DFT results

According to r2SCAN+rVV10, a shorted metal-ferroelectric-metal structure of Pca2_1 Hf0.5Zr0.5O2(111) with Ru(0001) as top and bottom electrodes (6 cation planes thick, ordered alloy, hcp Ru strained to fit the film, abrupt single-domain model, polarization counted from cubic fluorite, with Pt in place of the metal of the electrode's first plane at its top interface, polarized toward the top interface, planes counted from the interface that the polarization points away from) (remark: not checked against measurements) has a Bader charge averaged over the cations in cation plane 1 of 2.57 e, a Bader charge averaged over the cations in cation plane 2 of 2.67 e, a Bader charge averaged over the cations in cation plane 3 of 2.67 e, a Bader charge averaged over the cations in cation plane 4 of 2.67 e, a Bader charge averaged over the cations in cation plane 5 of 2.67 e and a Bader charge averaged over the cations in cation plane 6 of 2.58 e.
According to r2SCAN+rVV10, a shorted capacitor of polar (Pca21) Hf0.5Zr0.5O2 (001) between W(110) electrodes (8 cation planes thick, ordered alloy, bcc W strained to fit the film, abrupt single-domain model, polarization counted from cubic fluorite, polarized from bottom to top, with one added O atom between cation planes 7 and 8 from the bottom, one per 79 Å², neutral cell, planes counted from the interface that the polarization points away from) (remark: not checked against measurements) has a Bader charge averaged over the cations in cation plane 1 of 2.45 e, a Bader charge averaged over the cations in cation plane 2 of 2.67 e, a Bader charge averaged over the cations in cation plane 3 of 2.67 e, a Bader charge averaged over the cations in cation plane 4 of 2.67 e, a Bader charge averaged over the cations in cation plane 5 of 2.67 e and a Bader charge averaged over the cations in cation plane 6 of 2.67 e.
At the r2SCAN+rVV10 level, a short-circuited metal-ferroelectric-metal capacitor with (001)-oriented Pca21 HfO2 and RhAl(110) electrodes (8 cation planes thick, CsCl-type RhAl strained to fit the film, abrupt single-domain model, polarization counted from cubic fluorite, polarized from bottom to top, with one O moved from the film's outermost layer into the electrode at the top interface, one per 79 Å², neutral cell, planes counted from the interface that the polarization points away from) (remark: not checked against measurements; an electrode reconstructed) shows a Bader charge averaged over the cations in cation plane 1 of 2.52 e, a Bader charge averaged over the cations in cation plane 2 of 2.65 e, a Bader charge averaged over the cations in cation plane 3 of 2.65 e, a Bader charge averaged over the cations in cation plane 4 of 2.65 e, a Bader charge averaged over the cations in cation plane 5 of 2.66 e and a Bader charge averaged over the cations in cation plane 6 of 2.66 e.
At the r2SCAN+rVV10 level, a shorted capacitor of wurtzite AlN (0001) between Pt(111) electrodes (8 cation planes thick, fcc Pt strained to fit the film, abrupt single-domain model, with 1/3 N removed and 1/3 O added for each outermost cation at its top interface, polarized toward the top interface, planes counted from the interface that the polarization points away from) (remark: not checked against measurements; an electrode reconstructed) shows a Bader charge averaged over the cations in cation plane 1 of 2.40 e, a Bader charge averaged over the cations in cation plane 2 of 2.40 e, a Bader charge averaged over the cations in cation plane 3 of 2.40 e, a Bader charge averaged over the cations in cation plane 4 of 2.40 e, a Bader charge averaged over the cations in cation plane 5 of 2.40 e and a Bader charge averaged over the cations in cation plane 6 of 2.40 e.
According to r2SCAN+rVV10, an MFM capacitor at V = 0 (film: Pca21 Hf0.5Zr0.5O2 (001), both electrodes: TiN (111) with Ti termination) (8 cation planes thick, ordered alloy, rock-salt TiN strained to fit the film, single domain, polarization counted from cubic fluorite, with Ge in place of all the outermost cations at its top interface, polarized toward the top interface, planes counted from the interface that the polarization points away from) (remark: not checked against measurements; an interface reacted) has a Bader charge averaged over the cations in cation plane 1 of 2.23 e, a Bader charge averaged over the cations in cation plane 2 of 2.66 e, a Bader charge averaged over the cations in cation plane 3 of 2.67 e, a Bader charge averaged over the cations in cation plane 4 of 2.67 e, a Bader charge averaged over the cations in cation plane 5 of 2.67 e and a Bader charge averaged over the cations in cation plane 6 of 2.67 e.
According to r2SCAN+rVV10, an MFM capacitor at V = 0 (film: Pca21 Hf0.5Zr0.5O2 (001), both electrodes: HfN (111) with Hf termination) (8 cation planes thick, ordered alloy, rock-salt HfN strained to fit the film, abrupt single-domain model, polarization counted from cubic fluorite, polarized from bottom to top, with one O moved from the film's outermost layer into the electrode at the bottom interface, one per 79 Å², neutral cell, planes counted from the interface that the polarization points away from) (remark: not checked against measurements; the electrode is strained by up to 5.3%; the film became distorted at an interface) has a Bader charge averaged over the cations in cation plane 1 of 2.15 e, a Bader charge averaged over the cations in cation plane 2 of 2.67 e, a Bader charge averaged over the cations in cation plane 3 of 2.67 e, a Bader charge averaged over the cations in cation plane 4 of 2.67 e, a Bader charge averaged over the cations in cation plane 5 of 2.67 e and a Bader charge averaged over the cations in cation plane 6 of 2.63 e.
According to r2SCAN+rVV10, a shorted capacitor of polar (Pca21) Hf0.5Zr0.5O2 (001) between Mo(110) electrodes (8 cation planes thick, ordered alloy, bcc Mo strained to fit the film, abrupt single-domain model, polarization counted from cubic fluorite, polarized from bottom to top, with one added O atom between cation planes 1 and 2 from the bottom, one per 79 Å², neutral cell, planes counted from the interface that the polarization points away from) (remark: not checked against measurements; the defect may be spread over several sites) has a Bader charge averaged over the cations in cation plane 1 of 2.50 e, a Bader charge averaged over the cations in cation plane 2 of 2.66 e, a Bader charge averaged over the cations in cation plane 3 of 2.67 e, a Bader charge averaged over the cations in cation plane 4 of 2.67 e, a Bader charge averaged over the cations in cation plane 5 of 2.67 e and a Bader charge averaged over the cations in cation plane 6 of 2.67 e.
At the r2SCAN+rVV10 level, a shorted capacitor of polar (Pca21) ZrO2 (001) between Mo(110) electrodes (8 cation planes thick, bcc Mo strained to fit the film, abrupt single-domain model, polarization counted from cubic fluorite, with 1/2 O removed and 1/2 N added for each outermost cation at its top interface, polarized away from the top interface, planes counted from the interface that the polarization points away from) (remark: not checked against measurements) shows a Bader charge averaged over the cations in cation plane 1 of 2.45 e, a Bader charge averaged over the cations in cation plane 2 of 2.68 e, a Bader charge averaged over the cations in cation plane 3 of 2.68 e, a Bader charge averaged over the cations in cation plane 4 of 2.68 e, a Bader charge averaged over the cations in cation plane 5 of 2.68 e and a Bader charge averaged over the cations in cation plane 6 of 2.68 e.
At the r2SCAN+rVV10 level, a shorted capacitor of polar (Pca21) ZrO2 (111) between Ru(0001) electrodes (6 cation planes thick, hcp Ru strained to fit the film, abrupt single-domain model, polarization counted from cubic fluorite, polarized from bottom to top, with one O vacancy just above cation plane 5 from the bottom (by its place in the cubic fluorite), on a site that is fourfold in the bulk, one per 46 Å², neutral cell, planes counted from the interface that the polarization points away from) (remark: not checked against measurements) shows a Bader charge averaged over the cations in cation plane 1 of 2.57 e, a Bader charge averaged over the cations in cation plane 2 of 2.68 e, a Bader charge averaged over the cations in cation plane 3 of 2.68 e, a Bader charge averaged over the cations in cation plane 4 of 2.68 e, a Bader charge averaged over the cations in cation plane 5 of 2.65 e and a Bader charge averaged over the cations in cation plane 6 of 2.38 e.
According to r2SCAN+rVV10, a shorted metal-ferroelectric-metal structure of Pca2_1 HfO2(001) with Mo(110) as top and bottom electrodes (8 cation planes thick, bcc Mo strained to fit the film, abrupt single-domain model, polarization counted from cubic fluorite, with 1/2 N added for each outermost cation at its top interface, polarized toward the top interface, planes counted from the interface that the polarization points away from) (remark: not checked against measurements) has a Bader charge averaged over the cations in cation plane 1 of 2.44 e, a Bader charge averaged over the cations in cation plane 2 of 2.66 e, a Bader charge averaged over the cations in cation plane 3 of 2.66 e, a Bader charge averaged over the cations in cation plane 4 of 2.66 e, a Bader charge averaged over the cations in cation plane 5 of 2.66 e and a Bader charge averaged over the cations in cation plane 6 of 2.66 e.
According to r2SCAN+rVV10, an MFM capacitor at V = 0 (film: Pca21 Hf0.5Zr0.5O2 (001), both electrodes: TaN (111) with Ta termination) (8 cation planes thick, ordered alloy, rock-salt TaN strained to fit the film, abrupt single-domain model, polarization counted from cubic fluorite, with 1 O added for each outermost cation at its top interface, polarized toward the top interface, planes counted from the interface that the polarization points away from) (remark: not checked against measurements; an electrode reconstructed) has a Bader charge averaged over the cations in cation plane 1 of 2.27 e, a Bader charge averaged over the cations in cation plane 2 of 2.66 e, a Bader charge averaged over the cations in cation plane 3 of 2.67 e, a Bader charge averaged over the cations in cation plane 4 of 2.67 e, a Bader charge averaged over the cations in cation plane 5 of 2.67 e and a Bader charge averaged over the cations in cation plane 6 of 2.67 e.
At the r2SCAN+rVV10 level, a wurtzite AlN(0001) thin film sandwiched between RuAl(110) electrodes under short-circuit conditions (8 cation planes thick, CsCl-type RuAl strained to fit the film, abrupt single-domain model, polarized from bottom to top, with one N vacancy in the outermost layer at the bottom interface, one per 83 Å², neutral cell, planes counted from the interface that the polarization points away from) (remark: not checked against measurements; the electrode is strained by up to 6.2%; an electrode reconstructed) shows a Bader charge averaged over the cations in cation plane 1 of 2.32 e, a Bader charge averaged over the cations in cation plane 2 of 2.40 e, a Bader charge averaged over the cations in cation plane 3 of 2.40 e, a Bader charge averaged over the cations in cation plane 4 of 2.40 e, a Bader charge averaged over the cations in cation plane 5 of 2.40 e and a Bader charge averaged over the cations in cation plane 6 of 2.40 e.
At the r2SCAN+rVV10 level, a shorted metal-ferroelectric-metal structure of Pca2_1 HfO2(111) with Ru(0001) as top and bottom electrodes (6 cation planes thick, hcp Ru strained to fit the film, abrupt single-domain model, polarization counted from cubic fluorite, polarized from bottom to top, with one O vacancy just under cation plane 3 from the bottom (by its place in the cubic fluorite), on a site that is fourfold in the bulk, one per 45 Å², neutral cell, planes counted from the interface that the polarization points away from) (remark: not checked against measurements) shows a Bader charge averaged over the cations in cation plane 1 of 2.57 e, a Bader charge averaged over the cations in cation plane 2 of 2.62 e, a Bader charge averaged over the cations in cation plane 3 of 2.41 e, a Bader charge averaged over the cations in cation plane 4 of 2.66 e, a Bader charge averaged over the cations in cation plane 5 of 2.66 e and a Bader charge averaged over the cations in cation plane 6 of 2.51 e.
At the r2SCAN+rVV10 level, a Pca2_1 Hf0.5Zr0.5O2(111) ferroelectric capacitor with Pt(111) electrodes under short-circuit boundary conditions (6 cation planes thick, ordered alloy, fcc Pt strained to fit the film, abrupt single-domain model, polarization counted from cubic fluorite, with Ta in place of all the outermost cations and 1/2 O added for each outermost cation at its top interface, polarized toward the top interface, planes counted from the interface that the polarization points away from) (remark: not checked against measurements; an electrode reconstructed) shows a Bader charge averaged over the cations in cation plane 1 of 2.63 e, a Bader charge averaged over the cations in cation plane 2 of 2.67 e, a Bader charge averaged over the cations in cation plane 3 of 2.67 e, a Bader charge averaged over the cations in cation plane 4 of 2.67 e, a Bader charge averaged over the cations in cation plane 5 of 2.67 e and a Bader charge averaged over the cations in cation plane 6 of 2.86 e.
According to r2SCAN+rVV10, the TiN/Al0.67Sc0.33N/TiN stack in short circuit ((0001)-oriented wurtzite film, Ti-terminated (111) electrodes) (8 cation planes thick, ordered alloy with zigzag chains of the rarer cation, rock-salt TiN strained to fit the film, abrupt single-domain model, with Ta in place of the metal of the electrode's first plane at its top interface, polarized away from the top interface, planes counted from the interface that the polarization points away from) (remark: not checked against measurements; the electrode is strained by up to 5.6%; an electrode reconstructed) has a Bader charge averaged over the cations in cation plane 1 of 2.16 e, a Bader charge averaged over the cations in cation plane 2 of 2.23 e, a Bader charge averaged over the cations in cation plane 3 of 2.23 e, a Bader charge averaged over the cations in cation plane 4 of 2.23 e, a Bader charge averaged over the cations in cation plane 5 of 2.23 e and a Bader charge averaged over the cations in cation plane 6 of 2.23 e.